Formula  Symmetry  System  Functional  Quadrupole coupling constant C$_Q$(²⁷Al) [MHz]  Electric field gradient asymmetry parameter  Spin density integrated over the atom's Voronoi cell [electrons]  s-projected spin magnetization within the atom's PAW sphere [electrons]  Local p-channel spin population (PAW-sphere projection) [electrons]  d-orbital spin population in the atom's PAW sphere [electrons]
alpha-Al2O3  R-3c  vanadium (V, which isn't a vacancy) on Al's site, charge +1, spin 1/2, about C1 symmetry, nucleus: Al with 6 O at 1.84 to 1.98 Å, 3.55 Å from the atom with the most spin  HSE06 hybrid DFT  2.50  0.17  0.003  0.001  0.001  0.001